Simulation summary

Task: estimate the r²SCAN result for an O atom (bonded to 1 In and 2 Ga; 3.15 Å from the defect) at an O vacancy (charge +2; the missing O was bonded to 2 In and 1 Ga; nearest metals In at 2.1 Å, In at 2.7 Å, Ga at 3.0 Å, Ga at 3.0 Å and Ga at 3.2 Å) in amorphous InGaO_x (In/Ga = 1/1) (remark: not checked against measurements; a learned potential made the glass; includes a lasting rearrangement of the glass; without the cell's charged background, about 0.2 eV higher per unit of positive charge; with the core hole its sign may differ).
Answer: O 1s BE shift (initial state only) vs. mean O BE of the defect-free film -0.33 eV and defect-induced initial-state shift in the O 1s binding energy of the same atom 0.16 eV

Task: estimate the r²SCAN result for an O atom (bonded to 3 In and 1 Ga; 2.80 Å from the defect) at an O vacancy with two H 2.1 and 4.1 Å away (charge +2; as one H on metal and a hydroxyl; the missing O was bonded to 1 In and 2 Ga; the metals nearest to the vacant site are Ga at 2.4 Å, In at 2.5 Å, Ga at 2.6 Å, In at 3.2 Å and In at 3.3 Å) in amorphous In-Ga-Zn oxide (In:Ga:Zn = 3:2:1) (remark: not checked against measurements; a learned potential made the glass; without the cell's charged background, about 0.2 eV higher per unit of positive charge; with the core hole its sign may differ).
Answer: O 1s BE shift (initial state only) vs. mean O BE of the defect-free film 0.49 eV and defect-induced initial-state shift in the O 1s binding energy of the same atom 0.35 eV